Computed values

Task: estimate the HSEsol result for Li5Te2Br in Imm2.
Answer: calculated band gap 2.87 eV

Task: estimate the r2SCAN+rVV10 result for Ba₃As₄O₁₂Br₂ in P3̄, No. 147.
Answer: bulk modulus B 47 GPa

Q: What does PBE give for ordered MgIn₂.₅Ga₀.₅ in P4/mmm, No. 123?
A: The V/N is 24.6 Å³ per atom.

Q: What does r2SCAN+rVV10 give for GeN in P3̄m1, No. 164?
A: The net magnetization is 0.00 μB per atom.

Task: estimate the HSE06 result for Na₃AuS₂ in R3̄c, No. 167.
Answer: calculated Eg^dir 3.94 eV and crystallographic density Dx 3.88 g/cc

Q: What does r2SCAN give for Ra₂AlNbO₆ in Fm3̄m, No. 225?
A: The V/N is 13.3 Å³ per atom.

Q: What does r2SCAN+D4 give for (C₄H₈S₂)(Br₂) in C2/m, No. 12?
A: The V/N is 13.8 Å³ per atom.

Task: estimate the r2SCAN+U result for FeB3O6 in P63/m.
Answer: highest magnetic moment on any atom 4.05 μB, volume magnetization μ0M 0.00 T and FM stabilisation energy against the most favourable competing order -1 meV per magnetic atom